First-principles data

Formula; Case; Theory; Remark; Initial-state part of the In 3d shift (relative to In on Zn's site at charge +1) [eV]
ZnO; pair made of indium on the zinc site and tin on the zinc site, charge +1, atom: In with 4 O at 2.07 to 2.12 Å, part of the defect; r2SCAN ΔSCF; such values missed their lab check, which had only other elements; -0.03